Within LDA, orthorhombic Nb-Co-Al compound Nb2Co2Al (Immm) is found to have a DOS within ~0.2 eV of E_F of 1.021 states/eV per atom.
orthorhombic Re5Si (rhenium silicide) (Cmmm) was studied in r2SCAN, where its DOS within ~0.2 eV of E_F equals 0.959 states/eV per atom.
Within r²SCAN+rVV10, tetragonal Nb-Cr compound Nb3Cr2 (I4/mmm) is found to have a DOS within ~0.2 eV of E_F of 0.998 states/eV per atom.
Within HISS+SOC, monoclinic Pt-Ag-Au-Ga compound Pt2AgAuGa4 (Pm) (+2% biaxial strain in the (010) plane) is found to have a DOS within ~0.2 eV of E_F of 0.190 states/eV per atom.
Within r2SCAN, rhombohedral Ba-Li-Zn-Al compound BaLiZnAl (R3m) is found to have a DOS within ~0.2 eV of E_F of 0.416 states/eV per atom and a mean Fermi velocity ⟨v_F⟩ of 4.452 10⁵ m/s.
orthorhombic Ru-Zn compound Ru3Zn (Imm2) was studied in rMS-RPBEl, where its DOS within ~0.2 eV of E_F equals 0.968 states/eV per atom and its mean Fermi velocity ⟨v_F⟩ equals 3.026 10⁵ m/s.
Within r²SCAN+SOC, orthorhombic Re-Pd compound RePd5 (Cmmm) (+2.4% biaxial strain in the (001) plane, other dimensions held) is found to have a DOS within ~0.2 eV of E_F of 0.880 states/eV per atom, a strain energy E_s of 22.90 meV/atom and an average in-plane stress (σ_xx + σ_yy)/2 (tensile > 0) of 9.581 GPa.
tetragonal La-Pd-In compound La2Pd2In (P4/mbm) was studied in HSE06, where its DOS within ~0.2 eV of E_F equals 0.401 states/eV per atom.
cubic Ti-Cu compound Ti3Cu (Pm-3m) (-0.5% biaxial strain in the (110) plane) was studied in WC, where its DOS within ~0.2 eV of E_F equals 1.656 states/eV per atom and its mean Fermi velocity ⟨v_F⟩ equals 1.662 10⁵ m/s.
Within r2SCAN, MoPd7 (I4/mmm) (-2.25% biaxial strain in the (100) plane, other dimensions held) is found to have a DOS within ~0.2 eV of E_F of 0.804 states/eV per atom, a strain energy E_s of 22.23 meV/atom and an average in-plane stress (σ_xx + σ_yy)/2 (tensile > 0) of -11.36 GPa.
tetragonal BaAg2GeSi (I4mm) was studied in PBEsol, where its DOS within ~0.2 eV of E_F equals 0.363 states/eV per atom.
PtAg5 (C2/m) was studied in vdW-DF, where its DOS within ~0.2 eV of E_F equals 0.327 states/eV per atom.
Mn2TiS4 (Cm) was studied in SOGGA, where its DOS within ~0.2 eV of E_F equals 0.641 states/eV per atom, its spin polarisation near the Fermi level equals -3.89 % and its maximum site-projected spin moment equals 3.980 Bohr magnetons.
orthorhombic CrIrTe (chromium iridium telluride) (Cmcm) was studied in MN12-SX, where its DOS within ~0.2 eV of E_F equals 0.176 states/eV per atom.
hexagonal Co3N (+0.8% biaxial strain in the (10-10) plane) was studied in HSE06, where its DOS within ~0.2 eV of E_F equals 0.090 states/eV per atom, its spin polarisation near the Fermi level equals 40.89 % and its maximum site-projected spin moment equals 1.484 Bohr magnetons.
Within OFR2, tetragonal Ta2Si (tantalum silicide) (I4/mcm) is found to have a DOS within ~0.2 eV of E_F of 0.544 states/eV per atom.
Within PBEsol, YHf2Al4 (I4/mmm) is found to have a DOS within ~0.2 eV of E_F of 0.806 states/eV per atom.
tetragonal Nb-W compound NbW8 (I4/mmm) was studied in OFR2, where its DOS within ~0.2 eV of E_F equals 0.413 states/eV per atom.
Within r²SCAN+rVV10, monoclinic PtMoS4 (platinum molybdenum sulfide) (C2/m) is found to have a DOS within ~0.2 eV of E_F of 0.503 states/eV per atom.
PtPdHgIn (Pmmm) (at 12 GPa) was studied in SCAN+rVV10, where its DOS within ~0.2 eV of E_F equals 0.394 states/eV per atom and its mean Fermi velocity ⟨v_F⟩ equals 7.261 10⁵ m/s.
Within rVV10, rhombohedral Sc-Co-Ga compound ScCo2Ga4 (R-3m) is found to have a DOS within ~0.2 eV of E_F of 0.594 states/eV per atom.
rhombohedral W-Mo compound W4Mo3 (R-3m) (-1.2% biaxial strain in the (0001) plane) was studied in PBEsol, where its DOS within ~0.2 eV of E_F equals 0.522 states/eV per atom, its strain energy E_s equals 7.517 meV/atom and its average in-plane stress (σ_xx + σ_yy)/2 (tensile > 0) equals -6.280 GPa.
rhombohedral Ti6CSb (R-3) was studied in r²SCAN+SOC, where its DOS within ~0.2 eV of E_F equals 0.579 states/eV per atom.
Within HSE06, rhombohedral Cu3Se2 (copper selenide) (R32) (at 12 GPa) is found to have a DOS within ~0.2 eV of E_F of 0.440 states/eV per atom.
monoclinic In2Ga2Te3O3 (Cm) was studied in r²SCAN+D3(BJ), where its DOS within ~0.2 eV of E_F equals 0.070 states/eV per atom.
monoclinic Nb2TaSiGe5 (C2) was studied in r²SCAN+SOC, where its DOS within ~0.2 eV of E_F equals 0.355 states/eV per atom.
cubic Mo-Mn-Ga compound MoMn2Ga (Fm-3m) was studied in PBEsol, where its DOS within ~0.2 eV of E_F equals 0.825 states/eV per atom, its mean Fermi velocity ⟨v_F⟩ equals 2.222 10⁵ m/s, its spin polarisation near the Fermi level equals -72.45 %, its Hill shear modulus equals 103.7 GPa, its E_VRH equals 273.2 GPa and its elastic constant C11 equals 348.1 GPa.
Within PBEsol, CoSn8 (P-62m) (remark: doubtful) is found to have a DOS within ~0.2 eV of E_F of 0.510 states/eV per atom.
orthorhombic Cr-Co compound Cr5Co3 (Cmmm) was studied in LDA, where its DOS within ~0.2 eV of E_F equals 1.176 states/eV per atom, its spin polarisation near the Fermi level equals 17.36 % and its maximum site-projected spin moment equals 0.474 Bohr magnetons.
Within TASK, hexagonal Zr-Co-Sn compound Zr3Co2Sn3 (P-62m) is found to have a DOS within ~0.2 eV of E_F of 0.612 states/eV per atom.
Within PBEsol, rhombohedral Ru-Ir-Ga compound Ru3IrGa4 (R-3m) is found to have a DOS within ~0.2 eV of E_F of 0.715 states/eV per atom.
Within TPSS, cubic Ti-Co compound TiCo7 (Fm-3m) (remark: doubtful) is found to have a DOS within ~0.2 eV of E_F of 1.080 states/eV per atom, a spin polarisation near the Fermi level of -59.30 % and a maximum site-projected spin moment of 1.828 Bohr magnetons.